Calculated properties

With rev-vdW-DF2, we obtain for SiH4 adsorbed on a (10-15) ruthenium surface already carrying 1.8 acetylacetonate groups per square nanometer (1.69 nm² cell, acac: acetylacetonate) (remark: an adsorbed state may be short-lived; it may split as it lands) a net atoms-in-molecules (AIM) charge of the adsorbate of 0.10 e, a change in work function due to adsorption of 0.25 eV and a top harmonic vibrational frequency of the adsorbed species of 2151 cm^-1.
With rev-vdW-DF2, we obtain for Hf(HBr)(NH2)Br3 on the mixed hafnium/nitrogen-terminated HfN (100) surface a net atoms-in-molecules (AIM) charge of the adsorbate of -0.85 e, a ΔΦ_ads at an area of 1.03 nm² per adsorbate of 0.07 eV and a top harmonic vibrational frequency of the adsorbed species of 3405 cm^-1.
With r2SCAN+rVV10, we obtain for BF3 adsorbed on GaN(0001), with NH2 on three in four of the top Ga atoms and NH3 on the rest (coverage 0.95 per nm², intact) (remark: the slab has an unscreened polarization field) a net QTAIM charge of the adsorbate of -0.11 e and a change in vacuum level on adsorption of 1.12 eV.
With rev-vdW-DF2, we obtain for Al(CH3CH(CH2)CH3)3 adsorbed on Al-terminated RuAl(100) precovered with 2.5 (Cp) per nm² (1.61 nm² cell) a net atoms-in-molecules (AIM) charge of the adsorbate of -0.02 e, a change in work function due to adsorption of 0.25 eV and a top harmonic vibrational frequency of the adsorbed species of 2998 cm^-1.
Calculations on SiH2(NHtBu)2 adsorbed on bare β-Ga2O3(010) (coverage 0.49 per nm², intact) with r2SCAN+rVV10 (remark: the surface is metastable, as it has a lower form; at best metastable, as a reacted form is lower in r2SCAN+rVV10; a bond of the surface opens) yield a net QTAIM charge of the adsorbate of 0.48 e and a change in vacuum level on adsorption of -0.62 eV.
Calculations on adsorbed HCl on Si-terminated Mo3Si(110) carrying 8.9 pre-adsorbed C per nm² (periodic surface cell of 1.35 square nanometres) with rev-vdW-DF2 (remark: the surface itself rearranges; may include a further rebuilding of the surface) yield a net atoms-in-molecules (AIM) charge of the adsorbate of -0.05 e, a change in work function due to adsorption of 0.16 eV and a top harmonic vibrational frequency of the adsorbed species of 2444 cm^-1.
With r2SCAN+rVV10, we obtain for Si2H6 adsorbed on a bare GaAs(110) slab (molecularly adsorbed at 0.74 per nm²) (remark: some Bader basins are ill defined) a net QTAIM charge of the adsorbate of 0.00 e.
With rev-vdW-DF2, we obtain for Si(CH3)2 on Al/Cu-terminated θ-CuAl2(101) a net atoms-in-molecules (AIM) charge of the adsorbate of -0.22 e, a ΔΦ_ads at an area of 1.41 nm² per adsorbate of -0.34 eV and a top harmonic vibrational frequency of the adsorbed species of 3012 cm^-1.